DFT results

formula; space group; functional; remark; Tl3AgH4–K3AgH4 mixing energy (Imm2 endmembers as reference) [meV/atom]
AgTlK2H4; Imm2, No. 44; r2SCAN; doubtful: the cell and its end members may not have kept one structure; -114.5